Computed values

formula & case & theory & remark & mean Cl-Zr ICOHP (added Cl bonded to 1 Zr) [eV] & mean Cl-Zr bond order ICOBI (added Cl bonded to 1 Zr) \\
\hline
hydroxylated monoclinic ZrO$_{2}$($\bar{1}$11) with 4.5×10¹⁴ bridging OH/cm², after adsorbing 4.5×10¹⁴ HCl/cm² & 1.33 nm² cell & r2SCAN+rVV10 & a rebuilt layer, which a real surface needn't reach; from a provisional projection & -3.84 & 0.65 \\